Relaxed structures from a DFT study of Si2H6 adsorbed on bare β-Si3N4(0001)

They can include metastable forms and reference structures, such as a clean host or a free molecule. Learned potentials proposed many of the starting structures, and made any amorphous part.

A slab (H24N60Si47), relaxed in r2SCAN+rVV10 with the first 60 atoms held:
131
Lattice="13.1581 0 0 -6.5791 11.3953 0 0 0 28" pbc="T T F"
H 10.907 0.976 5
H 6.859 1.361 5
H 1.971 1.461 5
H 4.328 4.775 5
H 0.28 5.159 5
H 8.55 5.26 5
H -2.251 8.573 5
H 6.859 8.957 5
H 1.971 9.058 5
H 4.546 1.866 5.36
H -0.657 2.727 5.36
H 9.268 3.005 5.359
H -2.033 5.664 5.36
H 5.922 6.525 5.36
H 2.689 6.803 5.359
H 4.546 9.463 5.36
H -0.657 10.323 5.36
H -3.89 10.602 5.359
N 8.772 0 6.197
Si 10.487 0.212 6.197
Si 7.731 1.379 6.197
Si 1.52 2.207 6.197
N -0.203 2.392 6.197
N 4.609 2.426 6.197
N 8.752 2.779 6.197
N 2.193 3.798 6.197
Si 3.908 4.011 6.197
Si 1.152 5.177 6.197
Si 8.099 6.006 6.197
N -1.97 6.225 6.197
N 6.376 6.191 6.197
N 2.173 6.577 6.197
N -4.386 7.597 6.197
Si -2.672 7.809 6.197
Si 7.731 8.975 6.197
Si 1.52 9.804 6.197
N -0.203 9.989 6.197
N 4.609 10.023 6.197
N -4.406 10.375 6.197
N 4.386 0 7.649
N 10.985 1.02 7.649
N 1.97 1.372 7.649
N 6.782 1.406 7.649
Si 5.059 1.591 7.649
Si -1.152 2.42 7.649
Si 9.251 3.586 7.649
N -2.193 3.799 7.649
N 4.406 4.818 7.649
N 0.203 5.205 7.649
N 8.549 5.171 7.649
Si -1.52 5.389 7.649
Si 5.427 6.218 7.649
Si 2.672 7.384 7.649
N 4.386 7.597 7.649
N -2.173 8.617 7.649
N 1.97 8.969 7.649
N 6.782 9.003 7.649
Si 5.059 9.188 7.649
Si -1.152 10.017 7.649
Si -3.908 11.183 7.649
Si 10.501 0.191 9.072
Si 7.747 1.402 9.069
Si 1.483 2.203 9.111
N -0.232 2.356 9.102
N 4.661 2.413 9.119
N 8.726 2.818 9.106
N 2.206 3.792 9.114
Si 3.926 3.985 9.079
Si 1.173 5.193 9.069
Si 8.068 6.004 9.072
N -1.929 6.215 9.108
N 6.348 6.172 9.114
N 2.164 6.619 9.11
N -4.383 7.6 9.134
Si -2.642 7.779 9.094
Si 7.753 8.992 9.056
Si 1.494 9.806 9.07
N -0.232 9.957 9.116
N 4.658 10.016 9.115
N -4.402 10.401 9.125
N 2.191 11.393 9.11
N 10.89 1.039 10.529
N 10.956 3.779 10.538
N 0.232 5.116 10.518
N 8.602 5.224 10.53
N 2.031 9.046 10.543
N 6.833 8.977 10.542
N 6.825 1.317 10.55
N 1.982 1.42 10.575
Si 5.097 1.601 10.647
Si -1.152 2.414 10.635
Si 9.26 3.601 10.62
N 4.336 4.83 10.553
Si -1.497 5.341 10.613
Si 5.407 6.209 10.639
Si 2.664 7.403 10.638
N 4.39 7.605 10.603
N -2.237 8.614 10.579
Si 5.069 9.189 10.641
Si -1.156 9.994 10.633
Si -3.893 11.267 10.569
N -2.187 11.394 10.636
Si 10.489 0.007 11.8
Si 7.974 1.475 11.789
Si 3.82 3.769 11.791
Si 1.37 5.237 11.77
Si 7.955 6.131 11.791
Si 7.966 8.94 11.76
Si 1.359 9.975 11.787
Si -2.566 7.572 11.904
N -0.276 2.342 12.023
N 4.67 2.428 12.037
N 8.76 2.844 12.039
N -1.917 6.114 12.027
N 6.375 6.256 12.024
N 2.136 6.628 12.023
N -0.226 9.994 12.044
N 4.67 10.012 12.049
Si 1.346 2.182 12.06
N -4.385 10.368 12.052
N 2.171 3.803 12.236
N 8.799 0.013 12.263
N -4.325 7.568 12.271
H -1.793 8.336 13.147
H 1.893 1.426 13.2
H 3.887 0.502 13.493
Si -3.661 10.798 13.61
Si -2.392 8.995 14.42
H -4.725 11.006 14.619
H -3.069 7.86 15.09
H -1.122 9.332 15.102

A slab (H24N60Si47), relaxed in r2SCAN+rVV10 with the first 60 atoms held:
131
Lattice="13.1581 0 0 -6.5791 11.3953 0 0 0 28" pbc="T T F"
H 10.907 0.976 5
H 6.859 1.361 5
H 1.971 1.461 5
H 4.328 4.775 5
H 0.28 5.159 5
H 8.55 5.26 5
H -2.251 8.573 5
H 6.859 8.957 5
H 1.971 9.058 5
H 4.546 1.866 5.36
H -0.657 2.727 5.36
H 9.268 3.005 5.359
H -2.033 5.664 5.36
H 5.922 6.525 5.36
H 2.689 6.803 5.359
H 4.546 9.463 5.36
H -0.657 10.323 5.36
H -3.89 10.602 5.359
N 8.772 0 6.197
Si 10.487 0.212 6.197
Si 7.731 1.379 6.197
Si 1.52 2.207 6.197
N -0.203 2.392 6.197
N 4.609 2.426 6.197
N 8.752 2.779 6.197
N 2.193 3.798 6.197
Si 3.908 4.011 6.197
Si 1.152 5.177 6.197
Si 8.099 6.006 6.197
N -1.97 6.225 6.197
N 6.376 6.191 6.197
N 2.173 6.577 6.197
N -4.386 7.597 6.197
Si -2.672 7.809 6.197
Si 7.731 8.975 6.197
Si 1.52 9.804 6.197
N -0.203 9.989 6.197
N 4.609 10.023 6.197
N -4.406 10.375 6.197
N 4.386 0 7.649
N 10.985 1.02 7.649
N 1.97 1.372 7.649
N 6.782 1.406 7.649
Si 5.059 1.591 7.649
Si -1.152 2.42 7.649
Si 9.251 3.586 7.649
N -2.193 3.799 7.649
N 4.406 4.818 7.649
N 0.203 5.205 7.649
N 8.549 5.171 7.649
Si -1.52 5.389 7.649
Si 5.427 6.218 7.649
Si 2.672 7.384 7.649
N 4.386 7.597 7.649
N -2.173 8.617 7.649
N 1.97 8.969 7.649
N 6.782 9.003 7.649
Si 5.059 9.188 7.649
Si -1.152 10.017 7.649
Si -3.908 11.183 7.649
N 8.771 0.001 9.116
Si 10.503 0.189 9.073
Si 7.746 1.406 9.072
Si 1.486 2.203 9.092
N -0.235 2.359 9.112
N 4.657 2.414 9.116
N 8.735 2.823 9.113
N 2.197 3.795 9.115
Si 3.922 3.981 9.073
Si 1.17 5.198 9.071
Si 8.065 6.004 9.073
N -1.925 6.216 9.114
N 6.344 6.157 9.115
N 2.159 6.619 9.112
N -4.385 7.595 9.119
Si -2.654 7.779 9.072
Si 7.749 8.998 9.066
Si 1.491 9.805 9.071
N -0.233 9.951 9.115
N 4.656 10.015 9.115
N -4.415 10.411 9.113
N 10.895 1.038 10.541
N 6.819 1.325 10.55
N 4.324 4.823 10.546
N 0.236 5.124 10.538
N 8.599 5.237 10.544
N 6.819 8.923 10.54
N 2.03 9.041 10.544
N 2.011 1.429 10.555
Si 5.083 1.58 10.64
Si -1.159 2.413 10.645
Si 9.256 3.611 10.634
N -2.193 3.799 10.585
Si -1.491 5.37 10.634
Si 5.4 6.202 10.637
Si 2.668 7.407 10.636
N 4.386 7.598 10.594
N -2.259 8.623 10.551
Si 5.081 9.176 10.636
Si -1.169 9.997 10.636
Si -3.906 11.216 10.619
N -2.189 11.39 10.602
Si 7.965 1.469 11.79
Si 3.85 3.768 11.789
Si 1.383 5.25 11.781
Si 7.908 6.144 11.793
Si -2.699 7.557 11.794
Si -5.193 9.038 11.773
Si 1.341 9.958 11.789
Si 3.886 11.378 11.791
Si 1.355 2.261 11.914
N -0.25 2.341 12.037
N 4.641 2.396 12.043
N 8.761 2.832 12.043
N -1.928 6.181 12.045
N 6.329 6.183 12.043
N 2.168 6.623 12.033
N -0.239 9.967 12.039
N 4.664 10.001 12.043
N -4.39 10.404 12.034
N 2.185 3.798 12.247
N 8.782 0.002 12.259
N 8.777 7.584 12.258
H 2.131 1.403 13.087
H -1.904 11.176 13.799
H -6.167 11.343 14.08
Si 1.708 0.592 14.351
H -3.257 9.279 14.567
Si -2.948 10.721 14.735
H 1.505 1.742 15.272
H -2.518 10.942 16.143

A slab (H24N60Si47), relaxed in r2SCAN+rVV10 with the first 60 atoms held:
131
Lattice="13.1581 0 0 -6.5791 11.3953 0 0 0 28" pbc="T T F"
H 10.907 0.976 5
H 6.859 1.361 5
H 1.971 1.461 5
H 4.328 4.775 5
H 0.28 5.159 5
H 8.55 5.26 5
H -2.251 8.573 5
H 6.859 8.957 5
H 1.971 9.058 5
H 4.546 1.866 5.36
H -0.657 2.727 5.36
H 9.268 3.005 5.359
H -2.033 5.664 5.36
H 5.922 6.525 5.36
H 2.689 6.803 5.359
H 4.546 9.463 5.36
H -0.657 10.323 5.36
H -3.89 10.602 5.359
N 8.772 0 6.197
Si 10.487 0.212 6.197
Si 7.731 1.379 6.197
Si 1.52 2.207 6.197
N -0.203 2.392 6.197
N 4.609 2.426 6.197
N 8.752 2.779 6.197
N 2.193 3.798 6.197
Si 3.908 4.011 6.197
Si 1.152 5.177 6.197
Si 8.099 6.006 6.197
N -1.97 6.225 6.197
N 6.376 6.191 6.197
N 2.173 6.577 6.197
N -4.386 7.597 6.197
Si -2.672 7.809 6.197
Si 7.731 8.975 6.197
Si 1.52 9.804 6.197
N -0.203 9.989 6.197
N 4.609 10.023 6.197
N -4.406 10.375 6.197
N 4.386 0 7.649
N 10.985 1.02 7.649
N 1.97 1.372 7.649
N 6.782 1.406 7.649
Si 5.059 1.591 7.649
Si -1.152 2.42 7.649
Si 9.251 3.586 7.649
N -2.193 3.799 7.649
N 4.406 4.818 7.649
N 0.203 5.205 7.649
N 8.549 5.171 7.649
Si -1.52 5.389 7.649
Si 5.427 6.218 7.649
Si 2.672 7.384 7.649
N 4.386 7.597 7.649
N -2.173 8.617 7.649
N 1.97 8.969 7.649
N 6.782 9.003 7.649
Si 5.059 9.188 7.649
Si -1.152 10.017 7.649
Si -3.908 11.183 7.649
Si 10.501 0.192 9.075
Si 7.753 1.405 9.081
Si 1.485 2.189 9.123
N -0.232 2.361 9.108
N 4.637 2.422 9.105
N 8.734 2.82 9.111
N 2.193 3.796 9.123
Si 3.902 3.996 9.072
Si 1.164 5.195 9.071
Si 8.076 6.008 9.068
N -1.932 6.215 9.111
N 6.351 6.161 9.112
N 2.167 6.612 9.112
N -4.383 7.6 9.123
Si -2.652 7.779 9.072
Si 7.747 9.002 9.071
Si 1.491 9.798 9.076
N -0.234 9.951 9.118
N 4.649 10.013 9.114
N -4.41 10.405 9.108
N 2.187 11.389 9.124
N 10.888 1.052 10.53
Si 5.082 1.527 10.519
N 4.369 4.802 10.546
N 0.221 5.135 10.528
N 8.608 5.236 10.529
N 6.811 8.917 10.547
N 6.804 1.348 10.551
N 2.023 1.419 10.573
Si -1.144 2.419 10.649
Si 9.258 3.601 10.633
N 10.961 3.797 10.582
Si -1.504 5.365 10.632
Si 5.42 6.211 10.627
Si 2.668 7.391 10.64
N 4.388 7.591 10.603
N -2.237 8.607 10.553
N 2.011 9.022 10.556
Si 5.074 9.181 10.637
Si -1.161 9.98 10.642
Si -3.925 11.208 10.627
N -2.189 11.376 10.608
Si 10.463 0.012 11.787
Si 1.361 5.199 11.773
Si 7.924 6.132 11.781
Si -2.707 7.551 11.794
Si -5.196 9.033 11.784
Si 1.356 9.985 11.789
Si 7.886 1.499 11.882
Si 3.817 3.924 11.872
N -0.248 2.33 12.027
N 4.659 2.436 11.968
N 8.703 2.874 12.037
N 6.341 6.146 12.043
N -1.938 6.174 12.049
N 2.207 6.547 12.021
N -0.23 10.012 12.047
N 4.626 10.006 12.031
N -4.334 10.354 12.022
Si 1.371 2.111 12.072
N 2.17 3.767 12.235
N 8.781 0.029 12.256
N 8.772 7.567 12.265
H 1.978 1.392 13.212
H 6.752 1.515 13.257
H 4.452 4.754 13.26
Si 5.253 1.92 13.477
H 4.696 0.724 14.135
Si 5.154 4.045 14.486
H 6.406 4.789 14.703
H 4.164 4.246 15.567

A slab (H24N60Si47), relaxed in r2SCAN+rVV10 with the first 60 atoms held:
131
Lattice="13.1581 0 0 -6.5791 11.3953 0 0 0 28" pbc="T T F"
H 10.907 0.976 5
H 6.859 1.361 5
H 1.971 1.461 5
H 4.328 4.775 5
H 0.28 5.159 5
H 8.55 5.26 5
H -2.251 8.573 5
H 6.859 8.957 5
H 1.971 9.058 5
H 4.546 1.866 5.36
H -0.657 2.727 5.36
H 9.268 3.005 5.359
H -2.033 5.664 5.36
H 5.922 6.525 5.36
H 2.689 6.803 5.359
H 4.546 9.463 5.36
H -0.657 10.323 5.36
H -3.89 10.602 5.359
N 8.772 0 6.197
Si 10.487 0.212 6.197
Si 7.731 1.379 6.197
Si 1.52 2.207 6.197
N -0.203 2.392 6.197
N 4.609 2.426 6.197
N 8.752 2.779 6.197
N 2.193 3.798 6.197
Si 3.908 4.011 6.197
Si 1.152 5.177 6.197
Si 8.099 6.006 6.197
N -1.97 6.225 6.197
N 6.376 6.191 6.197
N 2.173 6.577 6.197
N -4.386 7.597 6.197
Si -2.672 7.809 6.197
Si 7.731 8.975 6.197
Si 1.52 9.804 6.197
N -0.203 9.989 6.197
N 4.609 10.023 6.197
N -4.406 10.375 6.197
N 4.386 0 7.649
N 10.985 1.02 7.649
N 1.97 1.372 7.649
N 6.782 1.406 7.649
Si 5.059 1.591 7.649
Si -1.152 2.42 7.649
Si 9.251 3.586 7.649
N -2.193 3.799 7.649
N 4.406 4.818 7.649
N 0.203 5.205 7.649
N 8.549 5.171 7.649
Si -1.52 5.389 7.649
Si 5.427 6.218 7.649
Si 2.672 7.384 7.649
N 4.386 7.597 7.649
N -2.173 8.617 7.649
N 1.97 8.969 7.649
N 6.782 9.003 7.649
Si 5.059 9.188 7.649
Si -1.152 10.017 7.649
Si -3.908 11.183 7.649
N 8.784 0.001 9.118
Si 10.509 0.189 9.076
Si 7.752 1.4 9.067
Si 1.484 2.207 9.072
N -0.237 2.355 9.114
N 4.655 2.425 9.111
N 8.733 2.82 9.11
N 2.184 3.792 9.114
Si 3.907 3.991 9.069
Si 1.143 5.189 9.111
Si 8.073 6.006 9.075
N -1.933 6.215 9.107
N 6.347 6.163 9.111
N 2.168 6.591 9.105
N -4.386 7.603 9.128
Si -2.652 7.778 9.089
Si 7.747 9.004 9.074
Si 1.509 9.809 9.091
N -0.217 9.979 9.104
N 4.646 10.009 9.113
N -4.417 10.422 9.117
N 6.812 1.286 10.535
N 2.025 1.447 10.546
N 4.304 4.846 10.539
N 8.591 5.23 10.545
N -2.231 8.643 10.545
N 6.809 8.944 10.545
N 1.962 8.997 10.534
Si -1.187 10.029 10.539
N 4.386 0.014 10.618
N 10.907 1.024 10.554
Si 5.093 1.603 10.63
Si -1.173 2.412 10.642
Si 9.25 3.607 10.636
N 10.962 3.798 10.589
N 0.237 5.179 10.576
Si -1.509 5.389 10.641
Si 5.414 6.198 10.633
Si 2.676 7.402 10.559
N 4.383 7.593 10.601
Si 5.077 9.178 10.633
Si -3.922 11.22 10.636
Si 7.978 1.417 11.761
Si 1.347 2.396 11.785
Si 3.848 3.769 11.767
Si 7.923 6.176 11.783
Si -5.208 9.064 11.792
Si 3.841 11.369 11.794
Si -2.662 7.662 11.902
N -0.233 2.382 12.033
N 4.673 2.418 12.033
N 8.76 2.788 12.021
N -1.974 6.218 12.012
N 6.339 6.181 12.034
N 2.108 6.67 12.035
N -0.231 9.941 12.017
N 4.606 9.98 12.034
N -4.391 10.421 12.04
Si 1.115 5.253 12.073
Si 1.512 9.688 12.062
N 2.208 3.821 12.231
N -4.396 7.614 12.254
N 2.172 11.355 12.259
H -2.197 8.657 13.203
H 0.257 5.247 13.257
Si 2.129 7.819 13.369
Si -1.196 9.883 13.419
H -2.116 11 13.665
H 3.434 7.907 14.062
H 1.085 7.409 14.343
H -0.436 9.435 14.601
